Relaxed structures from a DFT study of a free-standing (112) film of 8 cation layers cut from tetragonal (P42/nmc) ZrO2; indexed on a 3.6 × 3.6 × 5.2 Å cell, with 1 × (O replaced by NH) on each face per 37 Å² cell

They can include metastable forms, forms that only their symmetry keeps from distorting, and reference structures, such as a clean host or a free molecule. Many lattices were held, and may come from another functional. Learned potentials proposed many of the starting structures, and made any amorphous part.

A film (2 H, 2 N, 30 O and 16 Zr atoms), relaxed in r2SCAN+rVV10:
50
Lattice="5.0837 0 0 0 7.2749 0 0 0 29" pbc="T T F"
H 4.725 5.68 7.006
O 1.886 2.113 7.536
N 3.995 5.689 7.718
Zr 2.738 0.44 8.269
Zr 2.779 3.893 8.263
O 1.588 5.929 8.263
O 4.145 2.278 8.358
Zr 0.157 5.818 9.635
O 1.37 3.786 9.763
O 3.965 0.166 9.928
O 1.449 0.659 9.951
Zr 0.021 2.199 10.077
O 3.869 4.249 10.083
O 1.137 5.731 11.529
O 3.723 2.119 11.584
Zr 2.527 0.413 11.806
Zr 2.506 4.118 11.775
O 1.218 2.419 11.972
O 3.593 5.99 12.114
O 1.226 0.283 13.407
O 3.802 3.891 13.422
Zr 5.06 5.916 13.54
Zr 5.059 2.274 13.628
O 3.77 0.668 13.74
O 1.281 4.302 13.734
O 3.841 5.774 15.237
O 1.257 2.126 15.259
Zr 2.567 4.154 15.367
Zr 2.564 0.51 15.452
O 3.817 2.531 15.575
O 1.309 6.142 15.587
O 4.032 0.433 16.882
O 1.322 4.005 17.031
Zr 0.037 2.307 17.211
Zr 0.011 6.018 17.178
O 3.887 4.333 17.385
O 1.41 0.7 17.468
O 3.717 2.22 18.856
Zr 2.524 4.233 18.914
O 1.066 5.778 19.035
O 3.61 6.238 19.085
O 1.159 2.621 19.237
Zr 2.387 0.626 19.387
O 3.539 4.136 20.621
Zr 4.83 2.482 20.705
Zr 4.916 6.021 20.709
O 0.977 0.476 20.807
O 3.632 0.813 21.066
N 0.692 4.317 21.579
H 1.625 4.324 21.994

A film (2 H, 2 N, 30 O and 16 Zr atoms), relaxed in r2SCAN+rVV10:
50
Lattice="5.0837 0 0 0 7.2749 0 0 0 28.4" pbc="T T F"
H 4.281 5.684 6.977
O 3.314 5.679 7.063
O 1.151 2.167 7.581
O 3.556 2.265 7.883
O 1.04 5.84 7.933
Zr 2.259 0.405 8.021
Zr 2.333 3.96 8.021
O 3.768 0.112 9.347
Zr 4.952 2.141 9.341
O 1.116 3.828 9.644
O 3.639 4.333 9.581
N 1.227 0.561 9.759
Zr 0.118 5.884 9.78
O 3.938 2.108 11.16
O 1.455 5.726 11.326
Zr 2.594 0.466 11.422
Zr 2.654 4.012 11.502
O 3.98 6.076 11.618
O 1.528 2.359 11.819
O 1.399 0.25 13.149
O 3.971 3.918 13.065
Zr 0.139 2.265 13.316
Zr 0.121 5.925 13.283
O 3.928 0.662 13.43
O 1.417 4.305 13.473
O 3.96 5.762 14.927
O 1.387 2.132 14.969
Zr 2.681 0.528 15.085
Zr 2.664 4.141 15.115
O 3.942 2.543 15.253
O 1.432 6.148 15.335
O 4.071 0.434 16.582
O 1.441 3.99 16.783
Zr 0.114 6.058 16.897
Zr 0.055 2.33 16.979
O 4 4.344 17.075
O 1.399 0.685 17.238
N 3.771 2.234 18.641
Zr 2.662 4.187 18.619
O 1.098 5.734 18.819
O 3.66 6.242 18.757
O 1.229 2.68 19.049
Zr 2.413 0.655 19.058
Zr 4.805 2.392 20.379
Zr 4.878 6.112 20.379
O 1.019 0.529 20.518
O 3.586 4.229 20.467
O 3.697 0.63 20.818
O 0.776 4.388 21.336
H 1.744 4.384 21.423

A film (2 H, 2 N, 30 O and 16 Zr atoms), relaxed in r2SCAN+rVV10:
50
Lattice="5.0837 0 0 0 7.2749 0 0 0 28.7" pbc="T T F"
H 4.273 5.693 6.991
O 3.306 5.688 7.077
O 1.139 2.178 7.595
O 3.544 2.272 7.895
O 1.03 5.847 7.942
Zr 2.249 0.413 8.033
Zr 2.322 3.968 8.032
O 3.758 0.124 9.36
Zr 4.942 2.149 9.352
O 3.628 4.338 9.591
O 1.104 3.839 9.657
N 1.216 0.568 9.768
Zr 0.106 5.894 9.791
O 3.944 2.113 11.185
O 1.447 5.74 11.336
Zr 2.585 0.471 11.438
Zr 2.635 4.024 11.509
O 3.971 6.083 11.625
O 1.523 2.364 11.821
O 1.377 0.265 13.15
O 3.945 3.93 13.079
Zr 0.107 2.264 13.297
Zr 0.11 5.94 13.298
O 3.905 0.663 13.441
O 1.392 4.304 13.468
O 3.925 5.775 14.934
O 1.346 2.129 14.974
Zr 2.658 0.524 15.121
Zr 2.655 4.148 15.099
O 3.913 2.543 15.253
O 1.393 6.154 15.309
O 4.108 0.443 16.579
O 1.406 4.009 16.743
Zr 0.12 2.306 16.913
Zr 0.092 6.038 16.896
O 3.968 4.342 17.088
O 1.48 0.705 17.186
O 3.802 2.228 18.561
Zr 2.609 4.24 18.622
O 1.151 5.783 18.747
O 3.697 6.249 18.79
O 1.244 2.631 18.948
Zr 2.469 0.635 19.093
O 3.624 4.146 20.328
Zr 4.914 2.49 20.413
Zr 5 6.03 20.42
O 1.062 0.483 20.516
O 3.717 0.822 20.773
N 0.773 4.326 21.293
H 1.706 4.332 21.709
